Calculated properties

LAK on r2SCAN geometries gives an O atom (bonded to 2 In and 2 Zn at 1.97 to 2.18 Å) in non-crystalline In–Ga–Zn oxide with [In]:[Ga]:[Zn] = 5:1:6 (defect-free, quenched sample 2) (remark: such values missed their lab check; a learned potential made the glass) a ¹⁷O NMR quadrupolar coupling parameter C_Q of -1.30 MHz.
HSE06 on r2SCAN geometries predicts that an O atom (bonded to 3 In and 1 Zn; 3.71 Å from the defect) at interstitial H (charge -1; as H on metal; nearest metals In at 1.8 Å, Zn at 1.9 Å, In at 2.3 Å, Ga at 2.5 Å and Zn at 3.4 Å) in non-crystalline In–Ga–Zn oxide with [In]:[Ga]:[Zn] = 5:1:3 (remark: such values missed their lab check; a learned potential made the glass; usually not the lowest form at this charge; the sign means little, as η is near 1) has a ¹⁷O NMR quadrupolar coupling parameter C_Q of 1.69 MHz.
r2SCAN meta-GGA gives an O atom (bonded to 2 In and 1 Ga; 2.47 Å from the defect) at an O vacancy (charge 0; the missing O was bonded to 1 In and 2 Ga; nearest metals Ga at 1.6 Å, Ga at 1.6 Å, In at 2.1 Å, Zn at 3.2 Å and In at 3.2 Å) in non-crystalline In–Ga–Zn oxide with [In]:[Ga]:[Zn] = 2:1:1 (remark: such values missed their lab check; a learned potential made the glass) a ¹⁷O NMR quadrupolar coupling parameter C_Q of 5.20 MHz and a quadrupole asymmetry parameter η of 0.67.
r2SCAN meta-GGA gives an O atom (neighbours Ga at 1.87 Å (which has 4 O), Ga at 1.89 Å (4 O), Zn at 1.90 Å (4 O); 2.84 Å from the defect) at an O vacancy holding one H (charge +1; as H on metal; the missing O was bonded to 3 Ga; nearest metals Ga at 1.7 Å, Ga at 2.0 Å, Ga at 2.7 Å, Zn at 3.2 Å and Zn at 3.2 Å) in gallium zinc oxide (amorphous, 1 Ga per 1 Zn) (remark: such values missed their lab check; a learned potential made the glass) a ¹⁷O NMR quadrupolar coupling parameter C_Q of 5.77 MHz and a quadrupole asymmetry parameter η of 0.24.
HSE06 on r2SCAN geometries predicts that an O atom (bonded to 3 In and 1 Ga at 1.84 to 2.30 Å) in indium gallium oxide (amorphous, 1 In per 1 Ga) (defect-free, quenched sample 3) (remark: such values missed their lab check; a learned potential made the glass) has a ¹⁷O NMR quadrupolar coupling parameter C_Q of -2.18 MHz.
HSE06 on r2SCAN geometries gives an O atom (bonded to 3 Ga and 1 Zn; 3.72 Å from the defect) at interstitial H (charge -1; as a hydroxyl; nearest metals Zn at 2.6 Å, Zn at 2.6 Å, Zn at 2.6 Å, Zn at 2.7 Å and Zn at 2.7 Å) in gallium zinc oxide (amorphous, 2 Ga per 1 Zn) (remark: such values missed their lab check; a learned potential made the glass; metals trap two of the electrons, and in HSE06 such forms are almost never as stable as charge +1; includes a lasting rearrangement of the glass) a ¹⁷O NMR quadrupolar coupling parameter C_Q of -1.83 MHz.
r2SCAN meta-GGA gives an O atom (bonded to 3 Ga at 1.87 to 2.03 Å) in non-crystalline In–Ga–Zn oxide with [In]:[Ga]:[Zn] = 1:4:1 (defect-free, quenched sample 2) (remark: such values missed their lab check; a learned potential made the glass; the sign means little, as η is near 1) a ¹⁷O NMR quadrupolar coupling parameter C_Q of -4.11 MHz and a quadrupole asymmetry parameter η of 0.95.
HSE06 on r2SCAN geometries predicts that an O atom (bonded to 4 Zn; 2.87 Å from the defect) at an O vacancy (charge +2; the missing O was bonded to 2 In and 1 Zn; nearest metals Zn at 2.4 Å, Zn at 2.8 Å, In at 2.9 Å, Ga at 3.9 Å and Zn at 4.0 Å) in low-density amorphous InGaZnO4 (4.75 g/cm³) (remark: such values missed their lab check; a learned potential made the glass; includes a lasting rearrangement of the glass; the sign means little, as η is near 1) has a ¹⁷O NMR quadrupolar coupling parameter C_Q of 2.13 MHz.
r2SCAN meta-GGA predicts that an O atom (bonded to 1 In, 1 Ga and 2 Zn; 2.88 Å from the defect) at interstitial H (charge -1; as H on metal; nearest metals Ga at 1.8 Å, Zn at 1.9 Å, In at 2.0 Å, Ga at 3.3 Å and Zn at 3.7 Å) in amorphous In-Ga-Zn oxide (In:Ga:Zn = 2:2:1) (remark: such values missed their lab check; a learned potential made the glass; usually not the lowest form at this charge) has a ¹⁷O NMR quadrupolar coupling parameter C_Q of -3.58 MHz and a quadrupole asymmetry parameter η of 0.19.
r2SCAN meta-GGA gives an O atom (bonded to 2 In and 2 Zn at 1.97 to 2.15 Å) in indium zinc oxide (amorphous, 1 In per 1 Zn) (defect-free, quenched sample 4) (remark: such values missed their lab check; a learned potential made the glass; the sign means little, as η is near 1) a ¹⁷O NMR quadrupolar coupling parameter C_Q of 3.08 MHz and a quadrupole asymmetry parameter η of 0.95.
r2SCAN meta-GGA predicts that an O atom (neighbours Ga at 1.83 Å (which has 3 O), Ga at 1.90 Å (4 O), Zn at 2.04 Å (4 O); 2.46 Å from the defect) at an O vacancy holding two H (charge 0; as two H on metals; the missing O was bonded to 1 In, 2 Ga and 1 Zn; nearest metals Ga at 1.8 Å, Ga at 2.1 Å, In at 2.1 Å, Zn at 2.6 Å and Zn at 3.6 Å) in amorphous In-Ga-Zn oxide (In:Ga:Zn = 1:2:1) (remark: such values missed their lab check; a learned potential made the glass) has a ¹⁷O NMR quadrupolar coupling parameter C_Q of 5.06 MHz and a quadrupole asymmetry parameter η of 0.43.
HSE06 on r2SCAN geometries predicts that an O atom (bonded to 3 In; 3.48 Å from the defect) at interstitial H (charge +1; as a hydroxyl; nearest metals Zn at 2.5 Å, Ga at 2.5 Å, In at 2.6 Å, In at 2.8 Å and In at 2.9 Å) in non-crystalline In–Ga–Zn oxide with [In]:[Ga]:[Zn] = 3:1:2 (remark: such values missed their lab check; a learned potential made the glass) has a ¹⁷O NMR quadrupolar coupling parameter C_Q of 3.98 MHz.
HSE06 on r2SCAN geometries gives an O atom (bonded to 1 In, 1 Ga and 1 Zn; 2.76 Å from the defect) at interstitial H (charge -1; as a hydroxyl; nearest metals In at 2.4 Å, Zn at 2.5 Å, In at 2.6 Å, Zn at 2.6 Å and Ga at 3.5 Å) in non-crystalline In–Ga–Zn oxide with [In]:[Ga]:[Zn] = 1:1:4 (remark: such values missed their lab check; a learned potential made the glass; it may ionize in a larger cell; metals trap two of the electrons, and in HSE06 such forms are almost never as stable as charge +1) a ¹⁷O NMR quadrupolar coupling parameter C_Q of 5.77 MHz.
HSE06 on r2SCAN geometries gives an O atom (bonded to 4 Ga; 3.21 Å from the defect) at interstitial H (charge -1; as a hydroxyl; nearest metals Ga at 2.0 Å, Ga at 2.5 Å, Ga at 2.5 Å, Ga at 3.1 Å and Ga at 3.7 Å) in Ga2O3 with an amorphous structure (remark: such values missed their lab check; a learned potential made the glass; metals trap two of the electrons, and in HSE06 such forms are almost never as stable as charge +1) a ¹⁷O NMR quadrupolar coupling parameter C_Q of -3.53 MHz.
HSE06 on r2SCAN geometries gives an O atom (bonded to 1 In and 3 Zn; 2.75 Å from the defect) at an O vacancy holding one H (charge +1; as H on metal; the missing O was bonded to 2 In and 2 Zn; nearest metals Zn at 1.9 Å, In at 2.1 Å, In at 2.3 Å, Zn at 2.9 Å and Zn at 3.5 Å) in indium zinc oxide (amorphous, 1 In per 2 Zn) (remark: such values missed their lab check; a learned potential made the glass; the sign means little, as η is near 1) a ¹⁷O NMR quadrupolar coupling parameter C_Q of -2.57 MHz.
LAK on r2SCAN geometries gives an O atom (bonded to 2 In and 1 Ga; to 2 In, 1 Ga and 1 Zn without the defect; 2.26 Å from the defect) at an O vacancy holding two H (charge +2; as one H on metal and a hydroxyl; the missing O was bonded to 2 In, 1 Ga and 1 Zn; nearest metals Zn at 1.9 Å, In at 2.2 Å, Ga at 2.4 Å, In at 2.6 Å and Zn at 3.2 Å) in non-crystalline In–Ga–Zn oxide with [In]:[Ga]:[Zn] = 2:1:2 (remark: such values missed their lab check; a learned potential made the glass) a ¹⁷O NMR quadrupolar coupling parameter C_Q of 4.55 MHz.